Simulation summary

Compound; Space group; Case; Functional; Result
Ga3AlN4; P3m1; +0.5% biaxial strain in the (10-10) plane; PET-OMat-S (machine-learned potential); "energy relative to the unstrained cell 0.684 meV/atom; mean in-plane stress, positive in tension 1.892 GPa"
LiPtF6; R-3; +0.75% biaxial strain in the (0001) plane; PET-OMat-S (machine-learned potential); "energy relative to the unstrained cell 0.137 meV/atom; mean in-plane stress, positive in tension 0.163 GPa"
Ti5AlI2; I4/mmm; -1% uniaxial strain along [001]; PBE+D3(BJ); "energy relative to the unstrained cell 0.482 meV/atom; uniaxial stress, positive in tension -0.490 GPa"
ilmenite-type NiTiO3; -; +1.2% biaxial strain in the (0001) plane; PET-OMat-S (machine-learned potential); "energy relative to the unstrained cell 3.448 meV/atom; mean in-plane stress, positive in tension 4.436 GPa"